Simulation summary

When strontium palladium gold arsenide (Sr2Pd3AuAs4) (space group P-4m2) is calculated with r2SCAN meta-GGA, the optical dielectric constant (real part, 633 nm) is -5.4 and the imaginary part of the relative permittivity at 633 nm is 8.5. We ran r2SCAN meta-GGA on CaZnAl intermetallic (space group Pnma) and found that its optical dielectric constant (real part, 633 nm) is -3.8 and its imaginary part of the relative permittivity at 633 nm is 28.